{"compound": "C1 Fe3 Zn1", "space_group": "R-3m", "method": "r2SCAN", "electric field gradient Vzz at Fe [×10²¹ V/m²]": -10.5, "asymmetry parameter η of the Fe EFG tensor": 0.30, "electric field gradient Vzz at Zn [×10²¹ V/m²]": 0.97, "asymmetry parameter η of the Zn EFG tensor": 0.00, "absolute value of eQV_zz/h at the zinc nucleus [MHz]": 2.85, "max. NQR freq. (Zn) [MHz]": 0.856}
{"compound": "Co1 Ga2 Sc6", "space_group": "P-62m", "method": "r2SCAN", "volume magnetization μ0M [T]": 0.18, "spin polarization ratio at the Fermi level [%]": 77}
{"compound": "Ag1 S3 Se1 Sn2", "space_group": "R-3m", "method": "r²SCAN+rVV10", "average Bader charge of Ag [e]": 0.45, "average Bader charge of Sn [e]": 1.44, "average Bader charge of Se [e]": -0.72, "average Bader charge of S [e]": -0.87}
{"compound": "SrCu5Si2", "space_group": "Immm", "method": "r2SCAN", "3d-projected electron count per Cu site in the occupied bands": 9.7, "occupied Cu 3d band center relative to the Fermi level [eV]": -3.26, "3p-projected electron count per Si site in the occupied bands": 3.7, "occupied Si 3p band center relative to the Fermi level [eV]": -3.30}
{"compound": "Br1 Cl1 I2 Rb4", "space_group": "P2/m", "method": "r²SCAN+rVV10", "energy separation between the two highest valence bands [eV]": 0.00}
{"compound": "Ag2 Sr1 Zn2", "space_group": "I4/mmm", "method": "r2SCAN", "real part of the dielectric function at 633 nm": -16, "imaginary part of the dielectric constant at a wavelength of 633 nm": 11}
{"compound": "C16H13Cl2N3S", "space_group": "C2/c", "method": "r²SCAN+rVV10", "Bader volume averaged over C sites [Å³]": 10.1, "Bader volume averaged over H sites [Å³]": 5.8, "Bader volume averaged over N sites [Å³]": 14.2, "Bader volume averaged over S sites [Å³]": 33.3, "Bader volume averaged over Cl sites [Å³]": 30.7}
{"compound": "Ag3 Al4 In1 Sr2", "space_group": "P-4m2", "method": "r2SCAN", "ΔEf [eV atom⁻¹]": -0.29}